MgCu2-type ScAl2 was studied in LAK, where its density of states within about 0.4 eV of the Fermi energy equals 0.473 states/eV per atom.
A neutral Ag vacancy (site 2 of 3) in Sr2Ag4ZnSn3 (space group P-4m2) (30-atom cell) was studied in GGA-PBEsol, where its density of states within about 0.4 eV of the Fermi energy equals 0.474 states/eV per atom.
A Ru atom occupying a Fe lattice site (site 8 of 8) in tetragonal Fe-Co-Ni compound Fe8Co5Ni3 (space group P4mm) (Ru doping level: 12.5%) was studied in LDA, where its density of states within about 0.4 eV of the Fermi energy equals 1.366 states/eV per atom, its spin polarisation of the electronic states near the Fermi level equals -58.24 %, its total magnetic moment per cell equals 28.54 Bohr magnetons and its largest local magnetic moment (spin contribution) equals 2.648 Bohr magnetons.
Within HSE12s, a neutral vacant Sc site (site 1 of 3) in hexagonal scandium phosphide Sc7P3 (space group P6_3mc) (40-atom host supercell) is found to have a density of states within about 0.4 eV of the Fermi energy of 0.645 states/eV per atom.